{"compound": "Cr1 La2 Mg1 O6", "space_group": "R3̄", "method": "AM05", "magnetic moment per atom [μB/atom]": 0.20}
{"compound": "Cr1 Ti1 V4", "space_group": "F4̄3m", "system": "lattice fixed to that of TiV₄W", "method": "DFT-PBEsol", "magnetic moment per atom [μB/atom]": 0.04}
{"compound": "Ca2 Cr1 I6", "space_group": "P3̄1m", "system": "under 1 GPa", "method": "MVS", "magnetic moment per atom [μB/atom]": 0.44}
{"compound": "Cl6 Ge1 Mn2", "space_group": "C2/m", "method": "DFT-r2SCAN", "magnetic moment per atom [μB/atom]": 1.11}